Computed values

B2GP-PLYP-D3(BJ)//ωB97X-D3(BJ) run on gaseous HfH2F, name: fluorodihydridohafnium (remark: not checked against measurements) finished: VDE of the anion = 0.76 eV
HSE06-D3(BJ)//r2SCAN+rVV10 run on clean Ge(001)-(2×1) surface, reaction C2H2(g) → C2H2* (addition to dangling bonds; one C atom bonds to each site) at the two atoms of one dimer (bare Ge and bare Ge), 2.56 nm² surface cell (remark: r2SCAN+rVV10 missed its lab check on barriers) finished: activation energy from the adsorbed state = 0.30 eV, energy of the transition state above the separated reactants = -0.25 eV, backward reaction barrier = 1.80 eV
r2SCAN meta-GGA run on cubic ZrN (Fm-3m), silver diffusion via vacancies, substitutional on the Zr site, paired with a Zr vacancy, chemical potentials limited by the elemental phases or spontaneous vacancy formation, competing compounds neglected (remark: this method missed its lab check; diffusion in real samples may be far faster) finished: diffusion activation energy at the equilibrium vacancy concentration under Zr-rich conditions = 5.57 eV, diffusion activation energy at the equilibrium vacancy concentration under N-rich conditions = 3.35 eV
HSE06 hybrid DFT run on vanadium atom replacing one tungsten atom in a freestanding 2H-phase WSe₂ monolayer biaxially stretched by 2% (remark: depends on the cell's size; such values missed their lab check) finished: (0/+1) CTL above the VBM = -0.09 eV, (0/+1) CTL below the CBM = 1.88 eV, charge-state transition energy E(+1/0) on the absolute vacuum scale = -5.65 eV
LAK on r2SCAN geometries run on N-substituted 4H-SiC (P63mc, 2.08% of C atoms replaced, dopant density 1.0×10²¹ cm⁻³), neutral impurity under periodic boundary conditions, cubic-like (k) site surrounded by 4 Si, site-symmetry group 3m, cell held at the undoped r2SCAN lattice, without spin-orbit coupling (remark: not checked against measurements; another form is close in energy, and other methods may prefer it) finished: root-mean-square matrix element for electron scattering by dopants, multiplied by the cell volume, at wavevector transfer 1.18 Å⁻¹ and 0.00 eV from the band edge = 64 eV Å³
ωB97M-V//ωB97X-D3(BJ) run on loss of Cl⁺ from gas-phase MoO₂Cl⁺ leaving neutral MoO₂ (remark: not checked against measurements) finished: D(0 K) = 8.09 eV
CCSD(T)//ωB97X-D3(BJ) run on gaseous Ru(OAc), name: (acetato)ruthenium (remark: not checked against measurements) finished: ionisation energy (vertical) = 7.83 eV, AIE = 7.38 eV, EA (adiabatic) = 1.11 eV
LC-ωPBE-D3(BJ)/SMD//B3LYP-D4 run on aqueous-phase acidic hydrolysis of the silicon–nitrogen bond by H₃O⁺ in silicon nitride modeled as the Si(NH₂)₂(OH)-NHSiH₃ cluster, plus 3 explicit H2O, etchant conc. 1 M, proceeding associatively on a path other than the lowest found (remark: this method missed its lab check; ωB97M-V's Si-N barriers are far below those from measured etch rates) finished: ΔG‡ at 25 °C (maximum rise in G from the reactants or any prior minimum) = 71.3 kJ mol⁻¹
transition-state theory on optB88-vdW//r2SCAN+rVV10 (no better than guessing on published processes) run on OH-terminated Cu₂O(100) (5.6 bridging groups per nm², a model for native Cu oxide) relative to methyl-terminated amorphous SiO₂ (2.8 Si-CH₃ and 1.4 OH per nm², a model for SiOCH), initial uptake of bis(ethylcyclopentadienyl)ruthenium after the inhibitor (dimethylamino)trimethylsilane (100 Pa; a layer with a one-molecule gap in each cell wherever it stays, which leaves SiOCH with none), partial pressure of the precursor: 10 Pa (remark: r2SCAN+rVV10 missed its lab check on sticking probabilities; first steps on ideal surfaces, not a film's selectivity; one patch of a glass that a learned potential made; the limits are for a further step that takes 1 s or no time; the slab may have a lower form; this approach missed its lab check on selectivity; uptake on SiOCH may be too high; uptake on oxidised Cu is rough) finished: lower limit of the base-10 logarithm of the rate of uptake on oxidised Cu relative to that on SiOCH at 150 °C = 0.7, upper end of the estimated range of log10 of the oxidized Cu to SiOCH uptake rate ratio at 150 °C = 4.4
transition-state theory on optB88-vdW//r2SCAN+rVV10 run on Cu(111) (clean surface), reaction C2H5O* → C2H5* + O* at a full inhibitor layer of ethanol (bound by EtOH → C2H5O* + ½ H2; 4.7 per nm²), 1.48 nm² supercell (remark: r2SCAN+rVV10 missed its lab check on layers' densities and losses; with estimated vibrations) finished: lg(k_forward/s⁻¹) at 250 °C = -1.4
B2GP-PLYP-D3(BJ)//ωB97X-D3(BJ) run on Br-loss channel forming SF₄⁻ in DEA to gaseous SF₄Br (remark: not checked against measurements; a species has a lower, rearranged form; the neutral has a lower form) finished: thermodynamic energy threshold E_thr at 0 K = -2.45 eV
r2SCAN meta-GGA run on alpha-quartz SiO₂, fluorine–vacancy defect pair (F_O–V_Si), charge 0, C1 symmetry, local vibrational mode: the highest of 2, mainly a stretch of O-O, in a phonon gap (remark: its lab check passed, but had no case like this) finished: harm. freq. = 987 cm⁻¹, harmonic vibrational frequency with ¹⁸O substituted for ¹⁶O at the defect O atom = 971 cm⁻¹, harmonic vibrational frequency with one ¹⁶O atom 1.48 Å from the defect's O replaced by ¹⁸O = 964 cm⁻¹
scalar-relativistic CCSD(T) run on pair of neutral Zr and Tl atoms in vacuum, zero of energy at infinitely separated atoms, lowest electronic state obtained (remark: not checked against measurements; lacks spin-orbit coupling, which matters here) finished: E_int at R = 1.1 Å = 182.1 eV, E_int at R = 1.2 Å = 120.9 eV, E_int at R = 1.3 Å = 81.66 eV, E_int at R = 1.4 Å = 55.74 eV, E_int at R = 1.5 Å = 38.34 eV, E_int at R = 1.6 Å = 26.37 eV
PBEsol + non-self-consistent spin-orbit coupling on rescaled r2SCAN geometries run on cubic Ir (Fm-3m), suspended (111)-oriented film, 1.78 nm in thickness,, 8 atomic planes, ordered array of 7.8 O adatoms per nm² on the upper surface finished: DOS(EF) normalised by the number of atoms in the conductor = 1.01 states/(eV atom)
r2SCAN+rVV10 run on isolated slab with 8 metal-atom layers built from bulk Fm-3m HfO₂ in the (110) orientation, H₂O adsorbed on both faces, 3 per 36 Å² on each (remark: not checked against measurements; the film left that phase as it relaxed, and what it became depends on the search; some molecules are loosely bound and turn easily; sensitive to the arrangement of H) finished: abs(E_vac(top face) − E_vac(bottom face)) = 1.42 eV
r2SCAN+rVV10 run on amorphous MoO₃ with an OH density of 4.1 nm⁻², as a model of native Mo oxide, acetic acid adsorbed, 1.46 nm² supercell (remark: one patch of a glass that a learned potential made) finished: shortest adsorbate–surface O–H distance (O of the adsorbate, H of the surface) = 1.61 Å, shortest adsorbate–surface H–O distance (H of the adsorbate, O of the surface) = 1.65 Å, total Bader charge of the adsorbed molecule = 0.04 e